DFT results

Task: estimate the PBE result for orthorhombic Ba1 O6 Pb1 Ti2 (Amm2, orthorhombic) (-1.5% (001) biaxial strain).
Answer: energy relative to the unstrained cell 5.946 meV/atom and mean in-plane stress, positive in tension -4.990 GPa

Q: What does PET-OMAD-S (machine-learned potential) give for CoV2Se4 (C2/m) (+2% uniaxial strain along [100])?
A: The energy relative to the unstrained cell is 2.906 meV/atom and the uniaxial stress, positive in tension is 2.839 GPa.

Task: estimate the r2SCAN result for chalcopyrite AgGaSe2 (I-42d) (-3.6% biaxial strain in the (001) plane).
Answer: energy relative to the unstrained cell 11.52 meV/atom and mean in-plane stress, positive in tension -2.124 GPa

Task: estimate the LDA result for InGaSe2 (R3m) (-0.8% biaxial strain in the (0001) plane).
Answer: energy relative to the unstrained cell 1.025 meV/atom and mean in-plane stress, positive in tension -0.820 GPa

Task: estimate the PBEsol result for trigonal As2 Au1 Ba1 In1 (P3m1, trigonal) (+3% uniaxial deformation along [0001], cell otherwise fixed).
Answer: energy relative to the unstrained cell 4.860 meV/atom and uniaxial stress, positive in tension 2.019 GPa

Task: estimate the PET-OMAD-S (machine-learned potential) result for cubic Cd3 Pd1 (Pm3̄m, cubic) (uniaxially strained by -1.5% along [001]).
Answer: energy relative to the unstrained cell 0.328 meV/atom and uniaxial stress, positive in tension -0.306 GPa

Task: estimate the MACE-MPA-0 (machine-learned potential) result for orthorhombic Au1 In1 O1 (Cmme, orthorhombic) (-0.75% (001) biaxial strain).
Answer: energy relative to the unstrained cell 0.316 meV/atom and mean in-plane stress, positive in tension -0.315 GPa

Q: What does LDA give for orthorhombic Al1 Ga1 O4 Zn1 (Imma, orthorhombic) ((100)-plane biaxial strain: +4.5%, cell clamped out of plane)?
A: The energy relative to the unstrained cell is 55.28 meV/atom and the mean in-plane stress, positive in tension is 18.35 GPa.

Task: estimate the PBEsol result for trigonal Ge2 Si1 (P3m1, trigonal) (uniaxially strained by +1% along [112̄0]).
Answer: energy relative to the unstrained cell 0.894 meV/atom and uniaxial stress, positive in tension 1.300 GPa

Q: What does PBEsol give for orthorhombic Hf1 Pt1 Si1 (Pnma, orthorhombic) (uniaxially strained by +3% along [001])?
A: The energy relative to the unstrained cell is 11.79 meV/atom and the uniaxial stress, positive in tension is 7.894 GPa.

Q: What does MACE-MPA-0 (machine-learned potential) give for TiO₂ (anatase) (+1.2% (001) biaxial strain)?
A: The energy relative to the unstrained cell is 2.730 meV/atom and the mean in-plane stress, positive in tension is 3.136 GPa.

Q: What does PBE+D3(BJ) give for hexagonal Mo1 S1 Se1 (P6₃mc, hexagonal) (+2.25% (0001) biaxial strain)?
A: The energy relative to the unstrained cell is 13.49 meV/atom and the mean in-plane stress, positive in tension is 5.198 GPa.

Q: What does PBEsol give for a two-dimensional (2D) nanosheet of Bi5 Sb1 Se1 Te8 (uniaxial Δa/a0 = +1.5% at fixed transverse dimensions, with a the shortest lattice vector)?
A: The energy relative to the unstrained cell is 1.284 meV/atom and the uniaxial stress, positive in tension is 0.852 N/m.

Q: What does PET-OMat-S (machine-learned potential) give for CuPt-ordered Ga₀.₅Al₀.₅As (uniaxially strained by +3% along [11̄00])?
A: The energy relative to the unstrained cell is 6.781 meV/atom and the uniaxial stress, positive in tension is 3.052 GPa.

Q: What does Stillinger-Weber (force field) give for hexagonal ordered Hg₀.₅Zn₀.₅S (P6₃mc, hexagonal) (uniaxially strained by +0.75% along [11̄00])?
A: The energy relative to the unstrained cell is 0.344 meV/atom and the uniaxial stress, positive in tension is 0.623 GPa.

Q: What does PBEsol+U give for tetragonal PbTiO3 (P4mm) (+0.8% biaxial strain in the (001) plane)?
A: The energy relative to the unstrained cell is 1.109 meV/atom and the mean in-plane stress, positive in tension is 1.879 GPa.